DFT results

crystal & system & theory & remark & Ec(Γ) − E_CBM in the undoped host [eV] & shift of the Γ-point conduction band valley relative to EC after doping [eV] & EC at 0.94 of ΓM minus E_CBM (undoped host) [eV] & doping-induced change in the energy of the conduction valley at 0.94 of the way along Γ→M relative to the CBM [eV] \\
\hline
GaAlAs₂ (space group P-4m2) in which Cd replaces 6.25% of the Al atoms (6.8×10²⁰ cm⁻³) & ordered alloy, periodically repeated neutral dopants, lattice constants fixed at the undoped r2SCAN values, no SOC & LAK on r2SCAN geometries & not checked against measurements & 0.143 & -0.010 & 0.248 & 0.034 \\
GaAlAs₂ (P-4m2) containing 1.4×10²¹ Si atoms/cm³ in place of 12.5% of the Al atoms & ordered alloy, periodically repeated neutral dopants, lattice constants fixed at the undoped r2SCAN values, no SOC & TASK on r2SCAN geometries & not checked against measurements & 0.159 & -0.013 & 0.352 & -0.024 \\